First-principles data

Ge_Ga-doped α-Ga2O3 (R-3c) at 6.25% Ga-site occupancy (2.6×10^21 cm^-3) (periodic array of neutral dopants, at the undoped r2SCAN lattice, site symmetry 3) was studied in r²SCAN (remark: not checked against measurements), where its average bond length around Ge equals 1.946 Å, its shortest bond length around Ge equals 1.886 Å, its longest bond length around Ge equals 2.006 Å, its off-centre displacement of germanium equals 0.04 Å and its average first-shell distance around the replaced atom in the undoped lattice equals 1.999 Å.